{"formula": "CaLaAl₂O₅F", "sg": "Cmc2₁", "xc": "r²SCAN", "density [g/cm3]": 5.12, "atomisation energy per atom [eV atom⁻¹]": 6.37}
{"formula": "MgTiTa₂Mo₂O₁₂", "sg": "Cmmm", "xc": "r2SCAN+rVV10", "formation enthalpy [eV atom⁻¹]": -2.79}
{"formula": "Mn₂GaN", "sg": "P6₃/mmc", "xc": "SCAN", "maximum local moment m_max [μB]": 2.93, "μ_0M [T]": 0.00, "Fermi-level spin polarization magnitude [%]": 0.00, "energy of the lowest non-ferromagnetic order relative to the ferromagnetic state [meV per magnetic atom]": -164}
{"formula": "Pd₇Al₈", "sg": "Pm3̄m", "case": "Heᵢ defect", "xc": "r²SCAN", "difference in total cell magnetic moment (with minus without one interstitial He atom) [μB]": 0.00}
{"formula": "AlF₃ (aluminium fluoride)", "sg": "Pnma", "xc": "r²SCAN", "formation enthalpy [eV atom⁻¹]": -3.60, "experiment": "AlF3 (hexagonal, R-3c): formation enthalpy = -1510.4 kJ/mol (298 K)"}
{"formula": "K₄PdPtAs₄", "sg": "C2/m", "xc": "r2SCAN+rVV10", "density [g/cm3]": 4.60, "energy relative to the most stable decomposition products [meV/atom]": 2, "atomisation energy per atom [eV atom⁻¹]": 3.26}
{"formula": "Co2SiP", "sg": "P21/c", "case": "(210) surface, no spin", "xc": "r²SCAN", "surface formation energy [J/m²]": 1.93}
{"formula": "Nb3CN4", "sg": "P42/n", "case": "(001) surface", "xc": "r²SCAN", "surface formation energy [J/m²]": 0.15}
{"formula": "TiAl₂Ge", "sg": "I4/mmm", "xc": "r²SCAN", "particle elongation (Gibbs–Wulff construction)": 1.06, "degree of flatness of the equilibrium particle shape": 1, "average surface energy of the equilibrium crystal shape [J/m²]": 0.87, "E_f of a 5 nm nanoparticle [eV atom⁻¹]": -0.206, "Wulff shape sphericity Ψ": 0.88}
{"formula": "GeSi₂O₆", "sg": "Pbcn", "xc": "HSE06", "calculated VBM–CBM gap [eV]": 5.99}
{"formula": "HgBeTe₂", "sg": "I4̄2d", "xc": "r2SCAN+rVV10", "density [g/cm3]": 6.92, "energy relative to the most stable decomposition products [meV/atom]": 38, "atomisation energy per atom [eV atom⁻¹]": 2.68}
{"formula": "Au₂Ir₃Te₉", "sg": "Cmcm", "xc": "r²SCAN", "formation enthalpy [eV atom⁻¹]": -0.12}
{"formula": "NaGdGe38Se32S8", "sg": "P1", "xc": "r²SCAN", "formation enthalpy [eV atom⁻¹]": -0.25}
{"formula": "V2O5", "sg": "P3112", "xc": "r²SCAN", "calculated VBM–CBM gap [eV]": 1.82, "experiment": "V2O5 (Pmmn): band gap = 2.2 eV"}
{"formula": "TaMo₂O₈", "sg": "Cm", "xc": "r2SCAN+U+rVV10", "net spin moment [μ_B/atom]": 0.00}
{"formula": "Y7H2O7F5", "sg": "R3", "xc": "an estimate of Ce³⁺'s light (r2SCAN+U ΔSCF and a learned potential's force constants, scaled to measurement)", "estimated Ce³⁺ 5d–4f photoluminescence (PL) energy [eV]": 2.29}
{"formula": "Li3N", "sg": "P6/mmm", "xc": "r²SCAN", "average surface energy of the equilibrium crystal shape [J/m²]": 0.68, "largest {hkl} Wulff area fraction [%]": 72, "degree of flatness of the equilibrium particle shape": 1, "particle elongation (Gibbs–Wulff construction)": 1.69, "Wulff shape sphericity Ψ": 0.87, "E_f of a 5 nm nanoparticle [eV atom⁻¹]": -0.383}
{"formula": "TeSeO4", "sg": "Pca21", "xc": "HSE06", "calculated VBM–CBM gap [eV]": 3.58}
{"formula": "Ca₄Sn₃Te₇", "sg": "I4/mmm", "xc": "r2SCAN+rVV10", "formation enthalpy [eV atom⁻¹]": -1.21}
{"formula": "YCdGaGe (011̄2) surface", "sg": "P3̄m1", "xc": "r²SCAN", "surface formation energy [J/m²]": 0.80}
{"formula": "MgHgSi₂N₄", "sg": "I4̄", "xc": "r²SCAN", "density [g/cm3]": 6.16, "energy relative to the most stable decomposition products [meV/atom]": 224, "atomisation energy per atom [eV atom⁻¹]": 4.67}
{"formula": "Cu₃VSe₄ (copper vanadium selenide)", "sg": "P4̄3m", "xc": "r²SCAN", "density [g/cm3]": 5.32, "energy relative to the most stable decomposition products [meV/atom]": -124, "atomisation energy per atom [eV atom⁻¹]": 3.88}
{"formula": "Na₄P₂S₆ (sodium hexathiohypodiphosphate)", "sg": "C2/m", "xc": "r2SCAN+rVV10", "density [g/cm3]": 2.17, "energy relative to the most stable decomposition products [meV/atom]": -46, "atomisation energy per atom [eV atom⁻¹]": 3.52}
{"formula": "Sr₈CuIn₁₄PSe₁₆S₁₆", "sg": "Pm", "xc": "HSEsol", "calculated band gap with SOC [eV]": 1.81, "density [g/cm3]": 4.68, "energy relative to the most stable decomposition products [meV/atom]": 46}